DFT results

[PBE0-D3(BJ)/SMD//B3LYP-D4] aqueous cleavage of the Si-O bond of Si(OH)2-O in the ring Si(OH)2O(SiH2O) (a cluster model of strained SiO2) by HF with H3O⁺, 3 further explicit waters, etchant at 1 mol/L, its parts already together, associative path (remark: this method missed its lab check; in ωB97M-V/SMD it lies below a neighboring minimum, so is no barrier from that side): Gibbs energy of the second transition state relative to the separated reactants (Si-O breaks and H transfer, 25 °C) = -18.5 kJ/mol
[rev-vdW-DF2] CH3OH* on Al/Ir-terminated IrAl(110) (remark: this method missed its lab check on binding energies): harmonic free energy of adsorption at 10 Pa (200 °C) = 0.41 eV, harmonic free energy of adsorption at 10 Pa (300 °C) = 0.64 eV, harmonic free energy of adsorption at 10 Pa (400 °C) = 0.88 eV
[r²SCAN] low-density amorphous InGaZnO4 (5.53 g/cm³), O atom (bonded to 1 In, 1 Ga and 1 Zn; 3.52 Å from the defect) at interstitial H (charge +1; as a hydroxyl; nearest metals Zn at 2.5 Å, Zn at 2.5 Å, In at 2.8 Å, Zn at 3.4 Å and In at 3.5 Å) (remark: such values missed their lab check; a learned potential made the glass): quadrupole coupling C_Q of ¹⁷O = 5.77 MHz, field-gradient asymmetry η = 0.40
[r2SCAN-D4//ωB97X-D3(BJ)] dissociative ionization of gaseous FeO(OH)2 to FeO(OH)⁺ + OH + 2e⁻ by electron impact (remark: not checked against measurements): thermochemical threshold energy at 0 K = 12.60 eV
[r2SCAN+rVV10] zero-bias MIM junction of FE Hf0.5Zr0.5O2(001) (Pca2_1) with Mo(110) on both sides, 8 cation planes thick, ordered alloy, at -2% biaxial strain, bcc Mo strained to fit the film, abrupt single-domain model, polarization counted from cubic fluorite (remark: not checked against measurements): out-of-plane zero-field polarization of the structure in the film's middle (counted from cubic fluorite) = 62.3 μC/cm², electric displacement field in the film's middle = 62.5 μC/cm², out-of-plane strain in the film's middle (relative to the bulk at the same in-plane lattice) = -0.1 %, mean out-of-plane polar cation-anion offset in the bulk = 0.30 Å
[HSE] As_S in free-standing monolayer 1T-SnS2 (remark: such sites, shapes and spins missed their lab check): net spin moment (charge 0) = 1 μB, distance from the As atom to its nearest neighbour, Sn (charge 0) = 2.65 Å, Bader charge of the As atom (charge 0) = -0.38 e, net spin moment (charge -1) = 0.0 μB, distance from the As atom to its nearest neighbour, Sn (charge -1) = 2.64 Å, Bader charge of the As atom (charge -1) = -0.48 e
[harmonic transition-state theory on rev-vdW-DF2] the reaction IrCl3* + SiI3* → IrCl2* + SiClI3* on Si-terminated IrSi(011) (axes b < a < c) (remark: this method missed its lab check on barriers; a lower path, on which other bonds change too, may exist; the barrier may be far too high, as the path may not begin at the reactant's lowest pose; further bonds break past the saddle): log10 of the backward rate constant in s⁻¹ (300 °C, per site at unit coverages) = 10.1
[LC-ωPBE-D3(BJ)/SMD//B3LYP-D4] aqueous cleavage of the Si-O bond of Si(OH)-O at a bridgehead of the cage Si(OSiH2O)3SiH (a cluster model of SiO2) by water, 3 further explicit waters, in pure water, associative path (remark: this method missed its lab check): Gibbs energy barrier at 25 °C (largest rise from the reactants or any minimum reached first) = 90.1 kJ/mol, log10 of the Eyring rate per bond in s⁻¹ (25 °C, in pure water) = -3.0
[PBEsol ΔSCF on r2SCAN+rVV10 geometries] clean NiAl(110), Cl atom (bonded to B, and to Al of the surface; one of 2 alike) of intact adsorbed BCl3, coverage 1.08 per nm² (remark: not checked against measurements): core-level Cl 2p3/2 binding-energy shift (relative to Cl bonded to B in gaseous BCl3, after adding the adsorbate-free surface's work function) = -2.95 eV
[PBEsol on HSE06 geometries] Si, substitutional Co dopant (CoSi), charge -1, spin 1, about Cs symmetry, nucleus: Co with 4 Si at 2.31 to 2.33 Å, part of the defect and with the most spin (remark: transition-metal guests' couplings missed their lab check; the orbital term is left out, and may be large): isotropic ⁵⁹Co hyperfine coupling a = -24.3 MHz, axial ⁵⁹Co hyperfine coupling b (A∥ = a + 2b) = -23.3 MHz
[a collision-limit estimate on ωB97M-V//PBE0-D3(BJ)] the gas-phase reaction TiMe3 → TiMe2 + Me (remark: not checked against measurements): log10 of an upper bound on the high-pressure rate constant in s⁻¹ (200 °C) = -11.8, log10 of an upper bound on the high-pressure rate constant in s⁻¹ (300 °C) = -6.7, log10 of an upper bound on the high-pressure rate constant in s⁻¹ (400 °C) = -3.0
[r2SCAN ΔSCF on r2SCAN+rVV10 geometries] clean (0001)-oriented α-Al2O3 surface, Mo atom (in Cl4Mo; bonded to 4 Cl, and to 3 O of the surface) of the adsorbed product of the step MoCl5 → MoCl4* + Cl*, coverage 0.73 per nm² (remark: not checked against measurements; the product may have lower forms; less sure, as electrons probably drifted into a level that the hole pulls down; about the mean of a spin-split line; functionals disagree widely; less sure for a transition metal in a compound): core-level Mo 3d5/2 binding-energy shift (relative to Mo bonded to 6 C in gaseous hexacarbonylmolybdenum) = 2.05 eV, final-state (screening) part of the Mo 3d5/2 shift (relative to Mo bonded to 6 C in gaseous hexacarbonylmolybdenum) = -1.34 eV
[ωB97X-D3(BJ)] gaseous Sc(OH)2⁻, singlet, anion of: dihydroxoscandium: Hirshfeld charge on the Sc atom = -0.31 e, Hirshfeld charge on each hydroxo ligand = -0.35 e
[HSE06-D3(BJ)//r2SCAN+rVV10] fluorinated (-111)-oriented slab of monoclinic HfO2 with 18.3 × 10¹⁴ fluorine atoms per cm², ligand transfer F* + AlCl3 → Cl* + AlFCl2, which hands Cl to a top Hf atom (originally bonded to 5 F and 3 O), 1.31 nm² cell (remark: not checked against measurements; the starting site has a lower form; the surface is metastable, as it has a lower form): adsorption energy before reaction (negative if bound) = -1.51 eV
[r2SCAN+rVV10] Mo(110)-(2×1)-O (θ = 1/2, 3-fold hollow sites), surface Mo atom (bonded to 2 O and 10 Mo, and to O of the adsorbate; 1.1 Å below the adsorbate-free surface's top heavy atom; one of 2 alike) beside intact adsorbed MoO2Cl2, coverage 0.89 per nm² (remark: partly dissociated, with a bond stretched by over 18%): shortest bond length Mo-O = 2.02 Å, longest bond length Mo-O = 2.06 Å, shortest bond length Mo-Mo = 2.61 Å, longest bond length Mo-Mo = 3.18 Å, bond length Mo-O (to the adsorbate) = 2.49 Å
[r2SCAN on HSE06 geometries] α-quartz O2Si (P3221), defect pair of a N-on-O substitution and a Sn-on-Si substitution (NO–SnSi), charge 0, spin 1/2, about C1 symmetry, nucleus: Sn with 3 O at 1.91 to 1.92 Å and 1 N at 1.99 Å, part of the defect, 1.99 Å from the atom with the most spin (remark: the isotropic part lacks core polarization): isotropic ¹¹⁹Sn hyperfine coupling a = 557 MHz, axial ¹¹⁹Sn hyperfine coupling b (A∥ = a + 2b) = -13.7 MHz
[r2SCAN+rVV10//rev-vdW-DF2] the reaction CH2NH* → CHNH* + H* on Si-terminated NbSi2(10-12) (remark: the same calculation in rev-vdW-DF2 missed its lab check): activation barrier from the adsorbed reactant = 0.69 eV, energy of the transition state relative to the gas-phase reactant = -1.40 eV
[HSE06 ΔSCF on r2SCAN+rVV10 geometries] hydroxylated rutile SnO2(110), with 4.7 terminal OH and 4.7 bridging OH per nm², C atom (in C3H9Si; bonded to 3 H and Si; one of 3 alike) of the adsorbed product of the step O-H* + SiMe3(NMe2) → O-SiMe3* + HNMe2, coverage 0.78 per nm² (remark: not checked against measurements; the product may have lower forms): core-level C 1s binding-energy shift (relative to C bonded to 3 H and Si in gaseous SiMe3(NMe2)) = -0.75 eV
[HISS] absorbed moisture (a single H2O, molecular or as two -OH groups) in amorphous indium-gallium-zinc oxide with a metal atom ratio of 5:1:3, at a site beside a void where it rests at charge 0 as two hydroxyls, with O bonded to In at 2.11 Å, Zn at 2.12 Å, In at 2.28 Å, and O bonded to Zn at 2.13 Å, In at 2.28 Å, Zn at 2.37 Å, Zn at 2.50 Å (remark: a learned potential made the glass; not checked against measurements, and a related check on crystals missed; one site in one model): energy as two hydroxyls less that as the whole molecule = -0.99 eV
[LAK on r2SCAN geometries] amorphous indium gallium zinc oxide with an atomic ratio of In:Ga:Zn = 2:1:3, In atom (neighbours O at 2.08, 2.15, 2.23 and 2.43 Å; H at 2.02 Å; nearest metal Zn at 3.04 Å; 2.02 Å from the defect) at an O vacancy holding one H (charge 0; as H on metal; the missing O was bonded to 2 In and 1 Zn; nearest metals Zn at 1.8 Å, In at 2.1 Å, In at 2.3 Å, In at 3.4 Å and Zn at 3.4 Å) (remark: not checked against measurements; a learned potential made the glass; it may ionize in a larger cell; the isotropic part lacks core polarization; this form is never the stable one in HSE06): isotropic ¹¹⁵In hyperfine coupling = 1643 MHz, principal ¹¹⁵In hyperfine value (smallest in size) = 1592 MHz, principal ¹¹⁵In hyperfine value (middle in size) = 1594 MHz, principal ¹¹⁵In hyperfine value (largest in size) = 1744 MHz
[r2SCAN molecular dynamics] N4Si3, primary N recoil, β-Si3N4 structure, off the threefold axes, bonded to 3 Si, 182-atom cell at 0 K, kicked along [0.21 -0.78 0.57 1], 27° from pointing at a bonded neighbour, on a line that passes 0.8 Å from the Si atom 1.5 Å ahead: greatest kinetic energy of any other atom (after a recoil of 11.9 eV) = 3.3 eV, greatest kinetic energy of any other atom (after a recoil of 14.3 eV) = 4.1 eV, greatest kinetic energy of any other atom (after a recoil of 17.2 eV) = 4.9 eV, greatest kinetic energy of any other atom (after a recoil of 20.6 eV) = 5.9 eV, greatest kinetic energy of any other atom (after a recoil of 22.6 eV) = 6.4 eV, greatest kinetic energy of any other atom (after a recoil of 24.8 eV) = 7.0 eV
[r2SCAN+rVV10] calcium-doped tetragonal HfO2 (space group P42/nmc) with Ca on 6.25% of its cation sites and compensating vacancies on 3.12% of its O sites, clamped to the polar phase's (111) plane at -2% biaxial strain, in its own lowest orientation, one quasi-random Hf30Ca2O62 cell (remark: the tetragonal cell is distorted, and is tetragonal only on average): density = 10.118 g/cm³, effective polar phonon frequency = 294 cm-1
[RPBE//r2SCAN+rVV10] Ta(110) with 3.3 Br/nm² on the terrace, etch step *TaBr3 + *Br → TaBr4(g) (the Ta is an adatom, and takes Br from the terrace), 1.23 nm² cell (remark: not checked against measurements; a lower path may exist; a structure isn't fully relaxed; its electronic state is in doubt; the saddle may be that of another motion): activation barrier = 0.41 eV, reverse barrier (from the adsorbed products) = 0.10 eV
[rev-vdW-DF2] subsurface H_i in NiSi2(111) (Si termination), 2.0 H atoms/nm², most stable site up to 2.58 Å deep (remark: this method missed its lab check on pure metals): absorption energy (H taken from gaseous ½ H2, negative if exothermic) = 1.10 eV, energy relative to H on the surface = 1.40 eV